Rb2TiO3 (space group Cmcm) by HSE06 hybrid DFT => computed band gap 5.23 eV
tetragonal CuCs2ICl6 (space group #139) by r2SCAN+rVV10 => Cs-site V_zz -0.42 ×10²¹ V/m², quadrupole asymmetry parameter for cesium 0.00, unsigned quadrupole coupling constant (QCC) of Cs 0.035 MHz, highest-frequency Cs NQR line 0.008 MHz, Cu-site V_zz -9.20 ×10²¹ V/m², quadrupole asymmetry parameter for copper 0.00
cubic FeSr2GeO6 (space group #225) by r2SCAN+U => total magnetic moment per atom 0.41 μB per atom
CoHfF6 (space group R-3) by r2SCAN+U => shear elastic modulus 22.2 GPa, modulus of elasticity 41.2 GPa, ν -0.07, volumetric mass density 4.92 g/cc, hydrostatic bulk modulus 8.1 GPa, universal anisotropy index A^U 4.8
HfTa2P (space group Cmcm) by r2SCAN meta-GGA => incompressibility 198 GPa
monoclinic InGdCl6 (space group #5) by r2SCAN+rVV10 => total magnetic moment per atom 0.88 μB per atom
orthorhombic Bi2ZnSr (space group #62) by r2SCAN+rVV10 => mean atoms-in-molecules (AIM) charge on Sr 1.38 e, mean atoms-in-molecules (AIM) charge on Zn 0.17 e, mean atoms-in-molecules (AIM) charge on Bi -0.77 e
Hf3Tc2In (space group P4/mmm) by r2SCAN meta-GGA => Hf 5d contribution to N(E_F) in states per eV per Hf atom 0.49, Tc 4d contribution to N(E_F) in states per eV per Tc atom 0.32, In 5s contribution to N(E_F) in states per eV per In atom 0.011, In 5p contribution to N(E_F) in states per eV per In atom 0.25
Ba6In2OF (space group Fm-3m) by r2SCAN+rVV10 => Ba-site V_zz -1.56 ×10²¹ V/m², quadrupole asymmetry parameter for barium 0.00, unsigned quadrupole coupling constant (QCC) of Ba 8.91 MHz, highest-frequency Ba NQR line 4.45 MHz, In-site V_zz 0.00 ×10²¹ V/m², O-site V_zz 0.00 ×10²¹ V/m²
tetragonal Cu2AgNaF8 (space group #82) by r2SCAN+U => magnetic moment on the silver atom 0.54 μ_B
orthorhombic AuAgO2 (space group #53) by r2SCAN meta-GGA => shortest Au–O bond length 2.01 Å, shortest Ag–O bond length 2.33 Å
D022 VPt3 (space group I4/mmm) by r2SCAN meta-GGA (remark: metallic, and in good metals electrons carry most of the heat) => B/G ratio 2.17, longitudinal speed of sound 4.81 km/s, transverse sound velocity 2.57 km/s, Debye sound velocity v_D 2.87 km/s, Debye temperature T_D 349 K, minimum lattice thermal conductivity κ_min 0.92 W/m-K
TaSb3O8 (space group Pc) by r2SCAN meta-GGA => elastic modulus c46 -0.2 GPa
monoclinic SnPd6Ba2Si (space group #12) by r2SCAN meta-GGA => absorption cross section per unit volume of a small sphere in water from 400 to 700 nm 20 μm²/μm³, absorption cross section per unit volume of a small sphere in water from 700 to 1350 nm 7.2 μm²/μm³
monoclinic IrMnLiO6 (space group #5) by r2SCAN shifted to the HSE06 gap => n (λ = 589 nm, E at 42° to c) 2.55, principal refractive index at 589 nm (41° from a) 2.58, refractive index along the b axis at 589 nm 2.63
HfTa4B6 (space group Cmmm) by r2SCAN meta-GGA => imaginary part of the dielectric constant due to interband transitions at 0.5 eV 61, imaginary part of the dielectric constant due to interband transitions at 0.75 eV 48, imaginary part of the dielectric constant due to interband transitions at 1 eV 36, imaginary part of the dielectric constant due to interband transitions at 1.25 eV 32, imaginary part of the dielectric constant due to interband transitions at 1.5 eV 28, imaginary part of the dielectric constant due to interband transitions at 2 eV 20
CaPt3B (space group P4mm) by r2SCAN meta-GGA => shear elastic modulus 42.1 GPa, modulus of elasticity 117 GPa, ν 0.39, volumetric mass density 13.4 g/cc, hydrostatic bulk modulus 171 GPa, universal anisotropy index A^U 2.0
hexagonal SnMgYb (space group #189) by HSE06 hybrid DFT => computed lowest direct bandgap 0.13 eV, computed fundamental gap including spin–orbit effects 0.00 eV
Co2IrGa (space group F-43m) by r2SCAN meta-GGA => magnetic moment on the iridium atom 0.39 μ_B, magnetic moment on the gallium atom -0.03 μ_B
tetragonal AuYLa (space group #129) by r2SCAN meta-GGA => free-carrier plasma frequency 3.59 eV, root-mean-square Fermi velocity 4.02 ×10⁵ m/s, ρλ 16.0 ×10⁻¹⁶ Ω m², lowest Drude plasma frequency 3.27 eV, max. plasma freq. 4.17 eV, ρλ product along the best axis 12.8 ×10⁻¹⁶ Ω m²
Ca5Co2N6 (space group C2/c) by r2SCAN meta-GGA => formation enthalpy -0.70 eV/atom
monoclinic C15H18N4O3 (space group #4) by r2SCAN+rVV10 => electron effective mass 48.00 mₑ
MnRh4Al3 (space group I4/mmm) by r2SCAN meta-GGA => CIE L* 75, CIE 1976 a* coordinate 0.00, b* value 4, CIE 1976 a,b chroma 4
tetragonal IrTiSr (space group #129) by r2SCAN meta-GGA => reflection dip wavelength λ_dip 540 nm, dip reflectivity R_dip 37 %
orthorhombic Zn5TaZr6 (space group #71) by r2SCAN meta-GGA => average QTAIM atomic volume of Zr 16.8 Å^3, average QTAIM atomic volume of Ta 24.5 Å^3, average QTAIM atomic volume of Zn 20.0 Å^3
rhombohedral HfMgY2O6 (space group #146) by r2SCAN meta-GGA => electron effective mass 0.72 mₑ
rhombohedral In3LaTe4 (space group #166) by r2SCAN+rVV10 => 5d-projected electron count per La site in the occupied bands 1.9, 4f-projected electron count per La site in the occupied bands 0.2, band center ε_4f − E_F of occupied La states -2.16 eV, 5s-projected electron count per In site in the occupied bands 1.6, band center ε_5s − E_F of occupied In states -4.27 eV, 5p-projected electron count per In site in the occupied bands 1.4
Ba3Cu (space group P4/mmm) by r2SCAN meta-GGA => imaginary part of the dielectric constant due to interband transitions at 0.5 eV 43, imaginary part of the dielectric constant due to interband transitions at 0.75 eV 26, imaginary part of the dielectric constant due to interband transitions at 1 eV 21, imaginary part of the dielectric constant due to interband transitions at 1.25 eV 17, imaginary part of the dielectric constant due to interband transitions at 1.5 eV 12, imaginary part of the dielectric constant due to interband transitions at 2 eV 10
NaCoMnCl6 (space group C2/c) by r2SCAN+U => volume per atom 23.2 Å³/atom
Mg3Pt2Ge2 (space group Pbcm) by r2SCAN meta-GGA => N(E_F) including spin-orbit coupling 0.23 per eV per atom
Cs2KVF6 (space group R-3m) by r2SCAN+U => elastic modulus c11 65.0 GPa, elastic modulus c12 25.7 GPa, elastic modulus c13 29.5 GPa, elastic modulus c33 60.8 GPa, elastic modulus c44 22.3 GPa, elastic modulus c14 -5.4 GPa
monoclinic C8H10Br2MnN4O2 (space group #15) by r2SCAN+rVV10 => shear elastic modulus 6.0 GPa, modulus of elasticity 16.2 GPa, ν 0.34, volumetric mass density 2.26 g/cc, hydrostatic bulk modulus 17.3 GPa, universal anisotropy index A^U 1.1